{"compound": "HfVS3Se", "system": "free-standing 2D crystal", "method": "rev-vdW-DF2", "remark": "doubtful: it includes the strain energy of another functional's geometry", "formation enthalpy [eV atom⁻¹]": -1.1}